{"formula": "C14 Mg2Er", "case": "(0001) face, terminated by a half-occupied layer of Er over Mg", "xc": "DFT-r2SCAN", "work function [eV]": 3.5}
{"formula": "chalcopyrite cadmium germanium phosphide", "sg": "I-42d, no. 122", "case": "Ge-site Sb (SbGe), at the allowed chemical potentials that minimize its formation energy", "xc": "r²SCAN with HSE06 band edges", "defect formation energy at mid-gap [eV]": 1.15}
{"formula": "Sn7Ti3O20", "sg": "Cmmm, no. 65", "case": "Ti-site Al (AlTi), site at 0 0 0, multiplicity 2, Wyckoff letter a", "xc": "r²SCAN with HSE06 band edges", "remark": "further charges may be stable", "E(-/0) - E_VBM [eV]": 0.85, "E_CBM - E(-/0) [eV]": 2.85}
{"formula": "Sc2SbSe", "sg": "Pmmn, no. 59", "case": "(101) face, terminated by SbSe over 2 Sc", "xc": "DFT-r2SCAN", "mean in-plane tensile surface stress [N/m]": 0.3}